DFT results

Task: estimate the rev-vdW-DF2//r²SCAN+rVV10 result for the reaction La* + 3 F* + 2 C2H6(g) → La vacancy + LaF(C2H5)2(g) + 2 HF(g) at a top La atom (originally bonded to 9 F) on LaF3(0001) surface (surface area of 1.33 nm² per cell) (remark: r2SCAN+rVV10 missed its lab check on which materials etch).
Answer: overall reaction energy, normalised to the number of atoms removed 10.83 eV

Task: estimate the ωB97M-V//r²SCAN+rVV10 result for the reaction O-H* + HfCpCl3 → O-HfCl3* + CpH (HfCpCl3 = trichloro(cyclopentadienyl)hafnium) on hydroxylated monoclinic ZrO2(-111), with 4.5 bridging OH per nm² (1.33 nm² cell) (remark: r2SCAN+rVV10 missed its lab check on barriers; a higher saddle may lie on the way).
Answer: transition-state energy relative to the separated reactants -1.79 eV

Q: What does optB88-vdW//r²SCAN+rVV10 give for the reaction [C6H15O3Si]* + Hf(NMe2)4 → NMe2* + [C6H15O3Si]Hf(NMe2)3* (Hf(NMe2)4 = tetrakis(dimethylamido)hafnium) at a full inhibitor layer of trimethoxy(propyl)silane (bound by Si(nPr)(OMe)3 → SiC6H15O3* + ½ H2; 1.8 per nm²) on clean Pt(111) (A = 1.67 nm² per cell) (remark: not checked against measurements)?
A: The ΔE_rxn (separated reactants → adsorbed products) is -0.38 eV.

Task: estimate the optB88-vdW//rev-vdW-DF2 result for the step Mo(OH)* + H* ⟶ H2O* + Mo* on the Mo(111) slab (remark: this method puts whole depositions too far uphill).
Answer: ΔEr (each adsorbed species calculated separately) 1.43 eV

Q: What does ωB97M-V/C-PCM//B3LYP-D4 give for the aqueous cleavage of the Si-O bond of Si(OSiH3)F2-OSiH3 (a cluster model of SiO2) by water (helped by H2PO4⁻) (3 further explicit waters, etchant at 1 mol/L, associative path) (remark: this method missed its lab check)?
A: The Δ‡G at 25 °C (greatest increase from the reactants or any preceding local minimum) is 38.0 kJ/mol and the common logarithm of the transition-state theory (TST) rate per bond per second in 1 molar etchant at 25 °C is 6.1.

Task: estimate the r²SCAN+rVV10 result for the reaction C3H9OSi* + H2 → C3H10OSi + H* at a full inhibitor layer of (dimethylamino)trimethylsilane (bound by SiMe3(NMe2) + H* → SiC3H9* + C2H7N; 2.5 per nm²) on amorphous HfO2 with 6.7 OH per nm² (1.19 nm² cell) (remark: one patch of a glass that a learned potential made).
Answer: final-state (FS) bond length of the new H–Hf bond 1.92 Å

Task: estimate the B2GP-PLYP-D3(BJ)//ωB97X-D3(BJ) result for the gas-phase dissociative electron attachment e⁻ + MoO2ClI → MoOClI + O⁻ (remark: not checked against measurements).
Answer: thermodynamic threshold (T = 0 K) 5.03 eV

Q: What does LAK on r²SCAN geometries give for an O atom (bonded to 1 Ga and 3 Zn; 3.80 Å from the defect) at interstitial H (charge +1; as a hydroxyl; nearest metals Zn at 2.5 Å, Ga at 2.5 Å, Zn at 2.5 Å, Ga at 2.7 Å and Zn at 3.0 Å) in amorphous InGaZnO4 of low density (5.53 g/cm³) (remark: such values missed their lab check; a learned potential made the glass)?
A: The ¹⁷O C_Q is -3.32 MHz.